At the PBEsol level, BeCdSi2As4 (I-4) shows an effective mass of electrons of 0.24 m₀.
According to BEEF-vdW, Sr2LaNbO6 (C2/m) (remark: doubtful) has an effective mass of electrons of 1.07 m₀.